DFT results

According to HSE06@PBE, Zn$_{2}$SSe (Cm) (+1% biaxial strain in the (100) plane) has a calculated band gap of 2.7 eV.
According to PW91, Mo$_{6}$C$_{5}$ (C2/m) has an electronic DOS in a window of about ±0.4 eV centered on the Fermi energy of 0.606 states/eV per atom.
According to r2SCAN meta-GGA, TiSi2C3 (I-4m2) has a lowest zone-centre optic mode frequency (negative when imaginary) of 225.2 1/cm.
At the r2SCAN meta-GGA level, TaNb3Se8 (P2/m) (+1.5% biaxial strain in the (100) plane, other dimensions held) shows an electronic DOS in a window of about ±0.4 eV centered on the Fermi energy of 0.625 states/eV per atom, a strain energy of 5.761 meV per atom and a ⟨σ$_{∥}$⟩ (tension positive) of 2.651 GPa.